Computed values

When Pd3AgAu2 (space group Cmmm, orthorhombic) is calculated with DFT-r2SCAN, the perceptual lightness L* is 80, the redness (a*) is 1, the b* (CIELAB color) is 5 and the CIE 1976 a,b chroma is 5.
When Mn4CoRu3 (space group P4/mmm) is calculated with DFT-r2SCAN, the perceptual lightness L* is 79, the redness (a*) is 0.00, the b* (CIELAB color) is -1 and the CIE 1976 a,b chroma is 1.
We ran DFT-r2SCAN on C14 Laves phase YbMg2 and found that its perceptual lightness L* is 89, its redness (a*) is 5, its b* (CIELAB color) is 7 and its CIE 1976 a,b chroma is 8.
When Y2Rh3Zn (space group R-3m) is calculated with DFT-r2SCAN, the perceptual lightness L* is 81, the redness (a*) is -2, the b* (CIELAB color) is -2 and the CIE 1976 a,b chroma is 3.
When MgMn4S8 (space group F-43m) is calculated with DFT-r2SCAN, the perceptual lightness L* is 62, the redness (a*) is 1, the b* (CIELAB color) is -5 and the CIE 1976 a,b chroma is 5.
When CrCo2Zn (space group P4/mmm) is calculated with DFT-r2SCAN, the perceptual lightness L* is 82, the redness (a*) is 0.00, the b* (CIELAB color) is 0.00 and the CIE 1976 a,b chroma is 0.00.
When ScIn2Sn (space group P4/mmm) is calculated with DFT-r2SCAN, the perceptual lightness L* is 86, the redness (a*) is 0.00, the b* (CIELAB color) is 4 and the CIE 1976 a,b chroma is 4.
We ran DFT-r2SCAN on Ba2AuGa2 (space group C2/c) and found that its perceptual lightness L* is 75, its redness (a*) is 2, its b* (CIELAB color) is 1 and its CIE 1976 a,b chroma is 2.
We ran DFT-r2SCAN on LaPtGe (space group Imm2, orthorhombic) and found that its perceptual lightness L* is 73, its redness (a*) is -1, its b* (CIELAB color) is -3 and its CIE 1976 a,b chroma is 3.
We ran DFT-r2SCAN on BaAu4Si (space group Cmcm, orthorhombic) and found that its perceptual lightness L* is 81, its redness (a*) is 1, its b* (CIELAB color) is 6 and its CIE 1976 a,b chroma is 6.
When YbCr2Si2 (space group I4/mmm, tetragonal) is calculated with DFT-r2SCAN, the perceptual lightness L* is 75, the redness (a*) is -1, the b* (CIELAB color) is 6 and the CIE 1976 a,b chroma is 7.
We ran DFT-r2SCAN on Zr2MnGe2 (space group P4/mbm, tetragonal) and found that its perceptual lightness L* is 74, its redness (a*) is 1, its b* (CIELAB color) is 3 and its CIE 1976 a,b chroma is 3.
We ran r²SCAN+rVV10 on BaAsF (space group C2/m, monoclinic) and found that its perceptual lightness L* is 66, its redness (a*) is -1, its b* (CIELAB color) is -3 and its CIE 1976 a,b chroma is 3.
When SmNi2Si2 (space group I4/mmm) is calculated with DFT-r2SCAN, the perceptual lightness L* is 67, the redness (a*) is 10, the b* (CIELAB color) is -1 and the CIE 1976 a,b chroma is 10.
When MoNiB (space group P21/m) is calculated with DFT-r2SCAN, the perceptual lightness L* is 81, the redness (a*) is 0.00, the b* (CIELAB color) is 2 and the CIE 1976 a,b chroma is 2.
When SrScPt2Zn (space group I-4m2, tetragonal) is calculated with DFT-r2SCAN, the perceptual lightness L* is 70, the redness (a*) is 3, the b* (CIELAB color) is 0.00 and the CIE 1976 a,b chroma is 3.
When SnAsTe3 (space group R3m, rhombohedral) is calculated with r²SCAN+rVV10, the perceptual lightness L* is 83, the redness (a*) is 2, the b* (CIELAB color) is -6 and the CIE 1976 a,b chroma is 6.
We ran DFT-r2SCAN on CaCoBN (space group P4/nmm, tetragonal) and found that its perceptual lightness L* is 68, its redness (a*) is -1, its b* (CIELAB color) is 2 and its CIE 1976 a,b chroma is 3.
When Hf2NiRh (space group P21/m, monoclinic) is calculated with DFT-r2SCAN, the perceptual lightness L* is 79, the redness (a*) is 0.00, the b* (CIELAB color) is 6 and the CIE 1976 a,b chroma is 6.
When Mg2ZrRh (space group P4mm) is calculated with DFT-r2SCAN, the perceptual lightness L* is 73, the redness (a*) is 9, the b* (CIELAB color) is -6 and the CIE 1976 a,b chroma is 11.
When Ag15ZnIn4 (space group P4/mmm, tetragonal) is calculated with DFT-r2SCAN, the perceptual lightness L* is 93, the redness (a*) is -3, the b* (CIELAB color) is 9 and the CIE 1976 a,b chroma is 10.
We ran r²SCAN+rVV10 on Ba2GeAsP (space group P21/m, monoclinic) and found that its perceptual lightness L* is 63, its redness (a*) is 1, its b* (CIELAB color) is -1 and its CIE 1976 a,b chroma is 1.
When Hf2Nb2Rh (space group I4/mmm, tetragonal) is calculated with DFT-r2SCAN, the perceptual lightness L* is 80, the redness (a*) is 1, the b* (CIELAB color) is 0.00 and the CIE 1976 a,b chroma is 1.
We ran DFT-r2SCAN on VB3 (space group C2/m) and found that its perceptual lightness L* is 77, its redness (a*) is 0.00, its b* (CIELAB color) is 4 and its CIE 1976 a,b chroma is 4.
We ran DFT-r2SCAN on YbHgPb (space group P63/mmc, hexagonal) and found that its perceptual lightness L* is 83, its redness (a*) is 0.00, its b* (CIELAB color) is 1 and its CIE 1976 a,b chroma is 1.
When ScZr2SnC (space group P4/mmm, tetragonal) is calculated with DFT-r2SCAN, the perceptual lightness L* is 74, the redness (a*) is 7, the b* (CIELAB color) is 2 and the CIE 1976 a,b chroma is 7.
We ran DFT-r2SCAN on HfZr2As2 (space group P4/mbm, tetragonal) and found that its perceptual lightness L* is 74, its redness (a*) is 1, its b* (CIELAB color) is 3 and its CIE 1976 a,b chroma is 3.
When SrAu3Be (space group P4/nmm) is calculated with DFT-r2SCAN, the perceptual lightness L* is 84, the redness (a*) is -1, the b* (CIELAB color) is 3 and the CIE 1976 a,b chroma is 3.
When La3Pd7Ga2 (space group I4/mmm) is calculated with DFT-r2SCAN, the perceptual lightness L* is 74, the redness (a*) is 0.00, the b* (CIELAB color) is 1 and the CIE 1976 a,b chroma is 1.
When ZrSnS2 (space group R-3m, rhombohedral) is calculated with DFT-r2SCAN, the perceptual lightness L* is 70, the redness (a*) is 12, the b* (CIELAB color) is 0.00 and the CIE 1976 a,b chroma is 12.
We ran DFT-r2SCAN on 6H-CaAlSi (space group P63/mmc, hexagonal) and found that its perceptual lightness L* is 70, its redness (a*) is -4, its b* (CIELAB color) is 1 and its CIE 1976 a,b chroma is 4.
We ran DFT-r2SCAN on La3Ag2Al4 (space group C2/m, monoclinic) and found that its perceptual lightness L* is 80, its redness (a*) is 1, its b* (CIELAB color) is 1 and its CIE 1976 a,b chroma is 2.